Task: estimate the r²SCAN+U shifted to the HSE06 gap result for TlFeF3 (space group Cmmm).
Answer: onset of direct absorption at 1 per μm 5.02 eV, calculated onset above band gap 1.97 eV, onset of direct absorption at 10 per μm 5.30 eV, direct absorption at 589 nm 0.00 per μm and efficiency of an ideal solar cell 0.5 μm thick by direct absorption 0.1 %

Task: estimate the r²SCAN shifted to the HSE06 gap result for orthorhombic WO₃ (space group P2₁2₁2₁).
Answer: onset of direct absorption at 1 per μm 3.67 eV, calculated onset above band gap 0.56 eV, onset of direct absorption at 10 per μm 4.11 eV, direct absorption at 589 nm 0.00 per μm and efficiency of an ideal solar cell 0.5 μm thick by direct absorption 0.9 %

Task: estimate the r²SCAN+rVV10 shifted to the HSE06 gap result for HgCl2·H2O (space group Cmc21).
Answer: onset of direct absorption at 1 per μm 3.74 eV, calculated onset above band gap 0.61 eV, onset of direct absorption at 10 per μm 4.52 eV, direct absorption at 589 nm 0.00 per μm and efficiency of an ideal solar cell 0.5 μm thick by direct absorption 0.6 %

Task: estimate the r²SCAN+rVV10 shifted to the HSE06 gap result for orthorhombic Fr₂ZnS₂ (space group Ibam).
Answer: onset of direct absorption at 1 per μm 3.34 eV, calculated onset above band gap 0.16 eV, onset of direct absorption at 10 per μm 4.34 eV, direct absorption at 589 nm 0.00 per μm and efficiency of an ideal solar cell 0.5 μm thick by direct absorption 1.9 %